formula; system; theory; mean separation of the defect's boron atom from 3 neighbouring nitrogen atoms [Å]; total spin magnetic moment [Bohr magnetons]
hexagonal GaN; As(N)-B(Ga) complex, charge 0, Cs symmetry; r2SCAN meta-GGA; 1.635; 0